Calculated properties

r²SCAN+rVV10 predicts that Mg3InBi [Cmcm] has a volume-normalized absorption cross section of a small nanosphere in water (400–700 nm) of 11 μm²/μm³ and a volume-normalized absorption cross section of a small nanosphere in water (700–1350 nm) of 3.3 μm²/μm³. r²SCAN predicts that Ru3 Sb2 Sc3 Si1 [P6̄2m] has a volume-normalized absorption cross section of a small nanosphere in water (400–700 nm) of 12 μm²/μm³ and a volume-normalized absorption cross section of a small nanosphere in water (700–1350 nm) of 5.0 μm²/μm³. r²SCAN gives Ir1 Rh1 Zr1 [P6₃/mmc] a volume-normalized absorption cross section of a small nanosphere in water (400–700 nm) of 9.2 μm²/μm³ and a volume-normalized absorption cross section of a small nanosphere in water (700–1350 nm) of 4.7 μm²/μm³. r²SCAN predicts that B4 Ba1 Ru4 [P4₂/n] has a volume-normalized absorption cross section of a small nanosphere in water (400–700 nm) of 12 μm²/μm³ and a volume-normalized absorption cross section of a small nanosphere in water (700–1350 nm) of 4.7 μm²/μm³. r²SCAN predicts that Al1 Ni1 Ti1 [P6̄2m] has a volume-normalized absorption cross section of a small nanosphere in water (400–700 nm) of 13 μm²/μm³ and a volume-normalized absorption cross section of a small nanosphere in water (700–1350 nm) of 3.3 μm²/μm³. r²SCAN predicts that Ga2 Pt3 Y1 [P6₃/mmc] has a volume-normalized absorption cross section of a small nanosphere in water (400–700 nm) of 21 μm²/μm³ and a volume-normalized absorption cross section of a small nanosphere in water (700–1350 nm) of 5.7 μm²/μm³. r²SCAN gives Cu2 Ge1 [Pnma] a volume-normalized absorption cross section of a small nanosphere in water (400–700 nm) of 16 μm²/μm³ and a volume-normalized absorption cross section of a small nanosphere in water (700–1350 nm) of 2.3 μm²/μm³. r²SCAN predicts that LaTcNiSi2 [I-4m2] has a volume-normalized absorption cross section of a small nanosphere in water (400–700 nm) of 17 μm²/μm³ and a volume-normalized absorption cross section of a small nanosphere in water (700–1350 nm) of 6.1 μm²/μm³. r²SCAN gives Ag4 Sr1 Y3 [P4/mmm] a volume-normalized absorption cross section of a small nanosphere in water (400–700 nm) of 35 μm²/μm³ and a volume-normalized absorption cross section of a small nanosphere in water (700–1350 nm) of 7.8 μm²/μm³. r²SCAN+rVV10 gives Y2SnTe [I41/amd] a volume-normalized absorption cross section of a small nanosphere in water (400–700 nm) of 15 μm²/μm³ and a volume-normalized absorption cross section of a small nanosphere in water (700–1350 nm) of 6.4 μm²/μm³. r²SCAN predicts that Mg3RhGa [Pmmn] has a volume-normalized absorption cross section of a small nanosphere in water (400–700 nm) of 18 μm²/μm³ and a volume-normalized absorption cross section of a small nanosphere in water (700–1350 nm) of 6.5 μm²/μm³. r²SCAN gives Au1 Cu1 In1 Rh1 [Pmmm] a volume-normalized absorption cross section of a small nanosphere in water (400–700 nm) of 16 μm²/μm³ and a volume-normalized absorption cross section of a small nanosphere in water (700–1350 nm) of 5.7 μm²/μm³. r²SCAN predicts that Cu1 La1 Pd4 [Cmmm] has a volume-normalized absorption cross section of a small nanosphere in water (400–700 nm) of 15 μm²/μm³ and a volume-normalized absorption cross section of a small nanosphere in water (700–1350 nm) of 4.5 μm²/μm³. r²SCAN gives Y2Rh3PtIn2 [P3m1] a volume-normalized absorption cross section of a small nanosphere in water (400–700 nm) of 19 μm²/μm³ and a volume-normalized absorption cross section of a small nanosphere in water (700–1350 nm) of 5.2 μm²/μm³. r²SCAN predicts that Al12 Si1 [Im3̄] has a volume-normalized absorption cross section of a small nanosphere in water (400–700 nm) of 2.3 μm²/μm³ and a volume-normalized absorption cross section of a small nanosphere in water (700–1350 nm) of 0.60 μm²/μm³. r²SCAN predicts that Pt1 S2 Se1 Y4 [P2/m] has a volume-normalized absorption cross section of a small nanosphere in water (400–700 nm) of 23 μm²/μm³ and a volume-normalized absorption cross section of a small nanosphere in water (700–1350 nm) of 14 μm²/μm³.